First-principles data

## Ni₁₆Mn₆As₇(1 1 1) surface (Fm3̄m)
r2SCAN meta-GGA results
DFT-r2SCAN adsorption energy of atomic hydrogen: -0.829 eV
adsorption energy of CO calculated with the r²SCAN functional: -1.44 eV
atomic hydrogen adsorption energy minus CO adsorption energy from the r²SCAN meta-GGA: 0.61 eV

## LaBi (Fm-3m), (100) surface
r2SCAN meta-GGA results
DFT-r2SCAN adsorption energy of atomic hydrogen: 0.73 eV

## FeCo8 (I4/mmm), (301) surface
r2SCAN meta-GGA results
DFT-r2SCAN adsorption energy of atomic hydrogen: -0.70 eV
DFT-r2SCAN adsorption energy of atomic nitrogen: -0.37 eV
difference in adsorption energies (H minus N) at the r²SCAN level: -0.339 eV

## AlTa₂C MAX phase
r2SCAN meta-GGA results
remark: −0.46 eV on another face
DFT-r2SCAN adsorption energy of atomic hydrogen: -1.32 eV

## Cu₂AgAsTe₄ (I4̄2m)
r2SCAN meta-GGA results
DFT-r2SCAN adsorption energy of atomic hydrogen: -0.21 eV
DFT-r2SCAN adsorption energy of atomic chlorine: -0.46 eV
difference in adsorption energies (H minus Cl) at the r²SCAN level: 0.25 eV

## beta′-MoO3 (P21/c), (001) surface
r2SCAN meta-GGA results
DFT-r2SCAN adsorption energy of atomic hydrogen: -0.76 eV

## V7Al45 (C2/m), (20-1) surface
r2SCAN meta-GGA results
DFT-r2SCAN adsorption energy of atomic hydrogen: -0.58 eV
DFT-r2SCAN adsorption energy of atomic chlorine: -2.04 eV
difference in adsorption energies (H minus Cl) at the r²SCAN level: 1.46 eV

## ordered Hf₀.₅Ti₁.₅Sb(0 0 1) surface (I4mm)
r2SCAN meta-GGA results
DFT-r2SCAN adsorption energy of atomic hydrogen: -0.222 eV